Relaxed structures from a DFT study of cyclo[CH(SiCl)CHCHCHCH] adsorbed on Si/Ti-terminated Ti5Si3(0001)

They can include metastable forms and reference structures, such as a clean host or a free molecule. Learned potentials proposed many of the starting structures, and made any amorphous part.

A slab (C5ClH5Si37Ti54, net moment 0.2 μB), relaxed in rev-vdW-DF2 with the first 48 atoms held:
102
Lattice="12.894 0 0 -6.447 11.1665 0 0 0 25" pbc="T T F"
Si 6.447 0.807 6
Si 2.525 1.458 6
Si 10.369 1.458 6
Ti 0 1.858 6
Ti 4.838 2.793 6
Ti 8.056 2.793 6
Si 0 4.529 6
Si 3.922 5.18 6
Si 8.972 5.18 6
Ti 6.447 5.58 6
Ti -1.609 6.515 6
Ti 1.609 6.515 6
Si 6.447 8.251 6
Si -2.525 8.902 6
Si 2.525 8.902 6
Ti 0 9.303 6
Ti -4.838 10.237 6
Ti 4.838 10.237 6
Ti 4.298 0 7.276
Ti 8.596 0 7.276
Ti -2.149 3.722 7.276
Ti 2.149 3.722 7.276
Ti -4.298 7.444 7.276
Ti 4.298 7.444 7.276
Ti 1.609 0.929 8.552
Ti 11.285 0.929 8.552
Ti 6.447 1.864 8.552
Si 3.922 2.264 8.552
Si 8.972 2.264 8.552
Si 0 2.915 8.552
Ti 4.838 4.651 8.552
Ti 8.056 4.651 8.552
Ti 0 5.586 8.552
Si -2.525 5.987 8.552
Si 2.525 5.987 8.552
Si 6.447 6.637 8.552
Ti -1.609 8.373 8.552
Ti 1.609 8.373 8.552
Ti 6.447 9.308 8.552
Si -3.922 9.709 8.552
Si 3.922 9.709 8.552
Si 0 10.36 8.552
Ti 4.298 0 9.829
Ti 8.596 0 9.829
Ti -2.149 3.722 9.829
Ti 2.149 3.722 9.829
Ti -4.298 7.444 9.829
Ti 4.298 7.444 9.829
Ti 8.025 2.812 11.047
Ti 6.449 5.531 11.041
Ti 1.564 6.531 11.004
Ti -0.016 9.279 11.022
Si 6.441 0.768 11.148
Si 2.548 1.461 11.087
Si 10.326 1.477 11.129
Ti -0.008 1.819 11.09
Ti 4.857 2.814 11.062
Si -0.006 4.496 11.117
Si 3.883 5.207 11.143
Si 9.017 5.205 11.141
Ti -1.555 6.549 11.067
Si 6.444 8.194 11.126
Si -2.55 8.919 11.101
Si 2.529 8.904 11.07
Ti -4.87 10.24 11.083
Ti 4.844 10.235 11.123
Ti 2.092 3.639 12.506
Ti -2.102 3.724 12.54
Ti -4.259 7.498 12.529
Ti -2.2 11.142 12.527
Ti 2.17 11.101 12.524
Ti 4.257 7.496 12.562
Si 2.477 5.894 13.404
Ti 1.389 8.282 13.409
Ti 1.596 0.918 13.476
Ti 11.287 0.919 13.505
Ti 6.444 1.905 13.523
Si 9 2.236 13.527
Ti 4.859 4.648 13.535
Ti 8.031 4.64 13.52
Si 6.473 6.681 13.49
Ti -1.539 8.338 13.528
Ti 6.459 9.373 13.471
Si -0.03 10.427 13.546
Si 3.903 2.252 13.582
Ti -0.021 5.633 13.61
Si -2.561 5.977 13.595
Si -0.008 2.872 13.726
Si -3.939 9.724 13.736
Si 3.93 9.758 13.786
Si 3.312 7.482 14.964
Cl 6.461 3.742 15.244
C 0.078 7.51 15.209
H -0.83 8.107 15.526
C 1.391 8.152 15.663
H -0.742 5.494 15.936
C 0.124 6.168 15.868
H 1.362 9.187 16.02
C 1.313 5.952 16.525
C 2.151 7.145 16.517
H 1.578 5.026 17.036
H 2.615 7.446 17.462

A slab (C5ClH5Si37Ti54, net moment 1.3 μB), relaxed in rev-vdW-DF2 with the first 48 atoms held:
102
Lattice="12.894 0 0 -6.447 11.1665 0 0 0 25" pbc="T T F"
Si 6.447 0.807 6
Si 2.525 1.458 6
Si 10.369 1.458 6
Ti 0 1.858 6
Ti 4.838 2.793 6
Ti 8.056 2.793 6
Si 0 4.529 6
Si 3.922 5.18 6
Si 8.972 5.18 6
Ti 6.447 5.58 6
Ti -1.609 6.515 6
Ti 1.609 6.515 6
Si 6.447 8.251 6
Si -2.525 8.902 6
Si 2.525 8.902 6
Ti 0 9.303 6
Ti -4.838 10.237 6
Ti 4.838 10.237 6
Ti 4.298 0 7.276
Ti 8.596 0 7.276
Ti -2.149 3.722 7.276
Ti 2.149 3.722 7.276
Ti -4.298 7.444 7.276
Ti 4.298 7.444 7.276
Ti 1.609 0.929 8.552
Ti 11.285 0.929 8.552
Ti 6.447 1.864 8.552
Si 3.922 2.264 8.552
Si 8.972 2.264 8.552
Si 0 2.915 8.552
Ti 4.838 4.651 8.552
Ti 8.056 4.651 8.552
Ti 0 5.586 8.552
Si -2.525 5.987 8.552
Si 2.525 5.987 8.552
Si 6.447 6.637 8.552
Ti -1.609 8.373 8.552
Ti 1.609 8.373 8.552
Ti 6.447 9.308 8.552
Si -3.922 9.709 8.552
Si 3.922 9.709 8.552
Si 0 10.36 8.552
Ti 4.298 0 9.829
Ti 8.596 0 9.829
Ti -2.149 3.722 9.829
Ti 2.149 3.722 9.829
Ti -4.298 7.444 9.829
Ti 4.298 7.444 9.829
Ti 4.866 2.816 11.023
Ti -1.579 6.532 11.03
Si 6.449 0.772 11.076
Si 2.573 1.485 11.122
Si 10.342 1.48 11.091
Ti 0.01 1.828 11.094
Ti 8.03 2.814 11.063
Si 0.004 4.505 11.077
Si 3.891 5.201 11.121
Ti 6.446 5.545 11.074
Ti 1.58 6.546 11.071
Si 6.452 8.218 11.096
Si -2.539 8.916 11.068
Si 2.568 8.928 11.107
Ti 0.013 9.271 11.08
Ti -4.857 10.261 11.094
Ti 4.875 10.261 11.079
Si 9.015 5.208 11.212
Ti 8.602 0.033 12.544
Ti -2.105 3.699 12.529
Ti 2.125 3.745 12.534
Ti 4.328 7.441 12.546
Ti -4.285 7.513 12.523
Ti -2.141 11.12 12.526
Ti 0.018 5.606 13.435
Ti -1.581 8.383 13.435
Ti 1.617 0.94 13.479
Ti 11.287 0.946 13.47
Ti 6.453 1.881 13.451
Si 3.937 2.254 13.542
Si -2.488 6.012 13.515
Ti 1.647 8.405 13.485
Ti 6.458 9.317 13.473
Ti 4.847 4.682 13.551
Si 2.493 6.029 13.649
Si 6.508 6.606 13.626
Si 8.954 2.327 13.654
Si 0.011 2.887 13.721
Si -3.946 9.745 13.73
Si 3.961 9.738 13.662
Si 0.014 10.335 13.68
Ti 8.167 4.736 14.367
Si 6.152 3.236 15.381
H -3.602 7.172 16.033
Cl 4.504 4.518 16.105
H -2.05 4.957 16.084
C 9.766 4.98 16.218
C 8.945 6.156 16.208
C 7.619 5.78 16.443
C 8.956 3.864 16.453
H 9.286 2.838 16.587
C 7.584 4.331 16.608
H 6.763 6.436 16.566
H 6.949 3.889 17.388

A slab (C5ClH5Si37Ti54, net moment 2.3 μB), relaxed in rev-vdW-DF2 with the first 48 atoms held:
102
Lattice="12.894 0 0 -6.447 11.1665 0 0 0 25" pbc="T T F"
Si 6.447 0.807 6
Si 2.525 1.458 6
Si 10.369 1.458 6
Ti 0 1.858 6
Ti 4.838 2.793 6
Ti 8.056 2.793 6
Si 0 4.529 6
Si 3.922 5.18 6
Si 8.972 5.18 6
Ti 6.447 5.58 6
Ti -1.609 6.515 6
Ti 1.609 6.515 6
Si 6.447 8.251 6
Si -2.525 8.902 6
Si 2.525 8.902 6
Ti 0 9.303 6
Ti -4.838 10.237 6
Ti 4.838 10.237 6
Ti 4.298 0 7.276
Ti 8.596 0 7.276
Ti -2.149 3.722 7.276
Ti 2.149 3.722 7.276
Ti -4.298 7.444 7.276
Ti 4.298 7.444 7.276
Ti 1.609 0.929 8.552
Ti 11.285 0.929 8.552
Ti 6.447 1.864 8.552
Si 3.922 2.264 8.552
Si 8.972 2.264 8.552
Si 0 2.915 8.552
Ti 4.838 4.651 8.552
Ti 8.056 4.651 8.552
Ti 0 5.586 8.552
Si -2.525 5.987 8.552
Si 2.525 5.987 8.552
Si 6.447 6.637 8.552
Ti -1.609 8.373 8.552
Ti 1.609 8.373 8.552
Ti 6.447 9.308 8.552
Si -3.922 9.709 8.552
Si 3.922 9.709 8.552
Si 0 10.36 8.552
Ti 4.298 0 9.829
Ti 8.596 0 9.829
Ti -2.149 3.722 9.829
Ti 2.149 3.722 9.829
Ti -4.298 7.444 9.829
Ti 4.298 7.444 9.829
Ti 0.019 1.813 11.019
Ti 4.897 10.254 11.034
Si 6.419 0.781 11.135
Si 2.572 1.495 11.108
Ti 4.873 2.831 11.074
Ti 8.042 2.783 11.116
Si -0.013 4.471 11.14
Si 3.896 5.208 11.088
Si 8.977 5.182 11.102
Ti 6.441 5.538 11.057
Ti -1.603 6.512 11.085
Ti 1.565 6.538 11.104
Si 6.457 8.194 11.125
Si -2.544 8.914 11.084
Si 2.576 8.917 11.121
Ti 0.019 9.271 11.097
Ti -4.849 10.248 11.053
Si 10.361 1.473 11.203
Ti 2.11 11.15 12.389
Ti 2.169 3.814 12.53
Ti -4.25 7.432 12.534
Ti 4.275 7.417 12.536
Ti -2.184 11.164 12.514
Ti 10.663 3.761 12.551
Ti 1.523 0.919 13.441
Si -0.019 3.013 13.408
Si 3.916 9.738 13.432
Ti 8.019 4.621 13.513
Ti 4.806 4.681 13.513
Ti -0.008 5.676 13.459
Si 6.459 6.708 13.543
Ti -1.602 8.322 13.451
Ti 6.448 9.373 13.476
Ti 6.391 1.854 13.591
Si 3.837 2.249 13.567
Si 8.984 2.19 13.638
Ti 1.647 8.505 13.582
Si -3.939 9.719 13.639
Si -0.101 10.352 13.635
Si -2.517 5.991 13.741
Si 2.473 6.067 13.747
Ti 11.461 0.899 13.959
Si 8.05 0.163 14.957
Cl 6.389 3.781 15.21
C 0.245 0.926 15.604
H 1.338 1.111 15.628
H 6.679 9.849 15.642
C 6.09 10.787 15.608
C -0.747 1.863 16.048
C 4.74 10.94 16.061
H -0.595 2.929 16.192
H 4.036 10.131 16.23
C 10.958 1.147 16.318
H 10.025 1.577 16.674

A slab (C5ClH5Si37Ti54, net moment 3.5 μB), relaxed in rev-vdW-DF2 with the first 48 atoms held:
102
Lattice="12.894 0 0 -6.447 11.1665 0 0 0 25" pbc="T T F"
Si 6.447 0.807 6
Si 2.525 1.458 6
Si 10.369 1.458 6
Ti 0 1.858 6
Ti 4.838 2.793 6
Ti 8.056 2.793 6
Si 0 4.529 6
Si 3.922 5.18 6
Si 8.972 5.18 6
Ti 6.447 5.58 6
Ti -1.609 6.515 6
Ti 1.609 6.515 6
Si 6.447 8.251 6
Si -2.525 8.902 6
Si 2.525 8.902 6
Ti 0 9.303 6
Ti -4.838 10.237 6
Ti 4.838 10.237 6
Ti 4.298 0 7.276
Ti 8.596 0 7.276
Ti -2.149 3.722 7.276
Ti 2.149 3.722 7.276
Ti -4.298 7.444 7.276
Ti 4.298 7.444 7.276
Ti 1.609 0.929 8.552
Ti 11.285 0.929 8.552
Ti 6.447 1.864 8.552
Si 3.922 2.264 8.552
Si 8.972 2.264 8.552
Si 0 2.915 8.552
Ti 4.838 4.651 8.552
Ti 8.056 4.651 8.552
Ti 0 5.586 8.552
Si -2.525 5.987 8.552
Si 2.525 5.987 8.552
Si 6.447 6.637 8.552
Ti -1.609 8.373 8.552
Ti 1.609 8.373 8.552
Ti 6.447 9.308 8.552
Si -3.922 9.709 8.552
Si 3.922 9.709 8.552
Si 0 10.36 8.552
Ti 4.298 0 9.829
Ti 8.596 0 9.829
Ti -2.149 3.722 9.829
Ti 2.149 3.722 9.829
Ti -4.298 7.444 9.829
Ti 4.298 7.444 9.829
Ti -0.002 1.821 11.021
Si 3.923 5.168 11.049
Si 2.55 1.471 11.136
Si 10.323 1.479 11.101
Ti 4.875 2.792 11.102
Ti 8.02 2.801 11.086
Si 0.018 4.476 11.124
Si 8.997 5.194 11.081
Ti 6.456 5.55 11.057
Ti -1.567 6.532 11.099
Ti 1.603 6.506 11.076
Si -2.577 8.924 11.118
Si 2.543 8.904 11.064
Ti -0.017 9.259 11.052
Ti 4.852 10.237 11.069
Ti -4.884 10.261 11.064
Si 6.442 0.762 11.171
Si 6.45 8.2 11.155
Ti 2.256 3.745 12.539
Ti -2.147 3.772 12.503
Ti 4.251 7.331 12.485
Ti 8.599 7.404 12.54
Ti 2.156 11.14 12.501
Ti 4.271 0.015 12.555
Ti 11.464 0.937 13.43
Ti 4.873 4.629 13.446
Ti 8.005 4.639 13.449
Ti 1.484 8.268 13.375
Si 0.054 2.997 13.501
Ti -0.009 5.62 13.478
Ti -1.654 8.365 13.505
Si 3.881 9.597 13.545
Ti 1.497 0.88 13.557
Si 9.015 2.327 13.563
Si 6.429 6.635 13.627
Si -3.949 9.683 13.607
Si -0.037 10.272 13.589
Ti 6.499 1.75 13.728
Si 3.974 2.262 13.724
Si -2.51 5.995 13.718
Ti 6.376 9.421 13.673
Si 2.485 5.99 13.759
Si 8.856 0.178 14.885
C 12.676 0.077 15.237
C 4.587 9.579 15.538
C 11.357 0.753 15.557
H 0.69 0.579 15.656
C 6.06 9.799 15.666
H 11.365 1.733 16.044
H 4.202 8.642 15.957
C 3.909 10.889 16.034
Cl 7.176 1.112 16.176
H 6.617 9.405 16.521
H 3.717 10.866 17.123

A slab (C5ClH5Si37Ti54, net moment 0.3 μB), relaxed in rev-vdW-DF2 with the first 48 atoms held:
102
Lattice="12.894 0 0 -6.447 11.1665 0 0 0 25" pbc="T T F"
Si 6.447 0.807 6
Si 2.525 1.458 6
Si 10.369 1.458 6
Ti 0 1.858 6
Ti 4.838 2.793 6
Ti 8.056 2.793 6
Si 0 4.529 6
Si 3.922 5.18 6
Si 8.972 5.18 6
Ti 6.447 5.58 6
Ti -1.609 6.515 6
Ti 1.609 6.515 6
Si 6.447 8.251 6
Si -2.525 8.902 6
Si 2.525 8.902 6
Ti 0 9.303 6
Ti -4.838 10.237 6
Ti 4.838 10.237 6
Ti 4.298 0 7.276
Ti 8.596 0 7.276
Ti -2.149 3.722 7.276
Ti 2.149 3.722 7.276
Ti -4.298 7.444 7.276
Ti 4.298 7.444 7.276
Ti 1.609 0.929 8.552
Ti 11.285 0.929 8.552
Ti 6.447 1.864 8.552
Si 3.922 2.264 8.552
Si 8.972 2.264 8.552
Si 0 2.915 8.552
Ti 4.838 4.651 8.552
Ti 8.056 4.651 8.552
Ti 0 5.586 8.552
Si -2.525 5.987 8.552
Si 2.525 5.987 8.552
Si 6.447 6.637 8.552
Ti -1.609 8.373 8.552
Ti 1.609 8.373 8.552
Ti 6.447 9.308 8.552
Si -3.922 9.709 8.552
Si 3.922 9.709 8.552
Si 0 10.36 8.552
Ti 4.298 0 9.829
Ti 8.596 0 9.829
Ti -2.149 3.722 9.829
Ti 2.149 3.722 9.829
Ti -4.298 7.444 9.829
Ti 4.298 7.444 9.829
Ti 4.876 2.835 11.031
Ti -1.573 6.528 11.021
Si 6.456 0.8 11.082
Si 10.363 1.47 11.08
Ti 0.021 1.823 11.109
Ti 8.051 2.809 11.053
Si 0.004 4.506 11.102
Si 3.878 5.213 11.144
Si 9.024 5.193 11.148
Ti 6.455 5.536 11.063
Ti 1.564 6.542 11.057
Si 6.449 8.21 11.121
Si -2.552 8.909 11.069
Si 2.553 8.917 11.118
Ti -0.004 9.299 11.094
Ti 4.86 10.241 11.077
Ti -4.843 10.261 11.145
Si 2.577 1.495 11.155
Ti -2.112 11.117 12.441
Ti 8.648 0.023 12.485
Ti -2.061 3.666 12.532
Ti 2.082 3.758 12.546
Ti -4.283 7.451 12.506
Ti 4.269 7.489 12.536
Ti -1.544 8.226 13.443
Ti 11.317 0.908 13.462
Ti 6.473 1.972 13.458
Si 3.901 2.295 13.466
Ti 8.023 4.641 13.516
Ti -0.017 5.697 13.537
Si -2.576 5.904 13.528
Ti 6.416 9.349 13.48
Ti 1.725 0.927 13.617
Si 9.012 2.264 13.585
Ti 4.831 4.672 13.552
Si 2.536 6.009 13.617
Si 6.439 6.693 13.55
Si 0.069 10.449 13.6
Ti 1.457 8.365 13.664
Si -3.965 9.639 13.719
Si 3.921 9.734 13.691
Si 0.031 2.846 13.76
Si -2.201 10.812 14.888
Cl 6.431 3.744 15.235
C -0.167 7.526 15.223
H -0.141 6.472 15.606
C -1.4 8.3 15.601
C 0.455 9.765 15.573
C 1.01 8.383 15.664
C -1.017 9.673 16.045
H 1.064 10.564 16.012
H -2.245 7.797 16.078
H 1.636 8.074 16.507
H -1.128 9.901 17.119
